| Compound | Space group | Method | Remark | Formation energy from the elements [eV/atom] |
|---|---|---|---|---|
| Pb$_{2}$Sn$_{2}$S$_{3}$Te | Pmmm | r²SCAN | - | -0.5 |
| Sr2Pt2Cd | Immm | LDA | doubtful: it includes the strain energy of another functional's geometry | -0.7 |
| MgCd$_{3}$STe$_{3}$ | Pm | LAK | doubtful: it includes the strain energy of another functional's geometry | -0.8 |
| Pt2CuAl5 | Pm | HSE06 | doubtful: it includes the strain energy of another functional's geometry | -0.6 |
| BaZn$_{2}$Al$_{2}$ | P4/mmm | HSE06 | - | -0.2 |
| In$_{2}$AlBAs$_{4}$ | Amm2 | HSE06 | doubtful: it includes the strain energy of another functional's geometry | -0.2 |
| CsZnSbCl$_{6}$ | P312 | SCAN+rVV10 | - | -1.4 |
| Li$_{2}$CaOTe | P4/mmm | HSE06 | - | -1.8 |